Calculations on monolayer α-In2Se3 (octahedral In down) contacted by CoSi2(111) with r2SCAN+rVV10 with HSE06 band edges (remark: the sheet didn't stay whole; this method failed a lab check: a barrier's change between two contacts, against spectra) yield an electron barrier height of -0.385 eV and a hole barrier height of 1.923 eV.

Calculations on the a-AlO1.29N0.14/monolayer MoS2 interface with r2SCAN with hybrid band edges (remark: a learned potential made the glass; this method failed its lab check) yield an E_c(AlO1.29N0.14) - E_c(MoS2) of 2.194 eV and an E_v(MoS2) - E_v(AlO1.29N0.14) of 2.197 eV.

With r2SCAN with HSE06 band edges, we obtain for Ni2B on ZnO(0001) (remark: this method failed its lab check) an electron barrier height of -1.17 eV and a hole barrier height of 3.67 eV.

Calculations on the BeAl2O4(100)–Ag(001) interface with r2SCAN+rVV10 with HSE06 band edges yield an electron barrier height of 5.32 eV.

Calculations on hexagonal Ti2AlC(0001) deposited on tetragonal Cu2WS4(001) with r2SCAN+rVV10 with HSE06 band edges (remark: this method failed a lab check: a barrier's change between two metals on one substrate) yield an electron barrier height of 0.63 eV and a hole barrier height of 1.67 eV.

With r2SCAN+rVV10 with HSE06 band edges, we obtain for monolayer MoTe2 on Sc(0001) (remark: this method failed a lab check: a barrier's change between two contacts, against spectra) an electron barrier height of 0.564 eV and a hole barrier height of 0.812 eV.

Calculations on monolayer h-BN contacted by TaSe2 with r2SCAN+rVV10 with HSE06 band edges yield an electron barrier height of 4.425 eV and a hole barrier height of 1.196 eV.

Calculations on a substitutional Sb impurity (Ge or Si site) at the Si0.75Ge0.25-on-Si(110) interface (at a coverage of 1.19 × 10¹⁴ atoms cm⁻²) with r2SCAN (remark: the alloy is an ordered stand-in) yield an E_seg (from bulk Si) of -0.01 eV, an energy to transfer the dopant from the Si0.75Ge0.25 interior to the interface of 0.00 eV and a partitioning energy (bulk Si0.75Ge0.25 minus bulk Si) of -0.01 eV.